Calculated properties

Calculations on the elementary step MoOCl4* → MoOCl3* + Cl* on Cl-covered Mo(110) with 8.0 preadsorbed Cl atoms per nm² (1.12 nm² surface supercell) with harmonic transition-state theory on RPBE//rev-vdW-DF2 (remark: the layer rearranges into a higher form than its reference, and a lower one may exist; only an estimate, as no saddle converged) yield a log10 of the backward rate constant in site⁻¹ s⁻¹ at 300 °C and unit coverages of 13.1.